Cu on Zr's site in amorphous Ru50Zr50, mean over sites
functional: DFT-r2SCAN
remark: this method missed its lab check; a learned potential made the glass; only 1 site gave a value; sites were chosen for an easy hop of the host's atom
Q − Q_self for the vacancy hop, with Zr as the self-diffusing atom (barrier difference less binding): 0.15 eV